ωB97M-V/C-PCM//B3LYP-D4 run on oxidation of the Ge–Si bond in the SiGe cluster model GeH(SiH3)(OH)-SiH3 by H2SO5 in aqueous solution, 1 mol dm⁻³ preassociated etchant, 3 further water molecules treated explicitly, oxidation in one elementary step (remark: this method missed its lab check; the change with temperature is unreliable; ωB97M-V's barriers for Ge and SiGe are far above those from measured etch rates) finished: per-bond log10 TST rate (rate in s⁻¹) for 1 M preassociated etchant at T = 80 °C = -1.3, per-bond log10 TST rate (rate in s⁻¹) for 1 M preassociated etchant at T = 130 °C = -0.8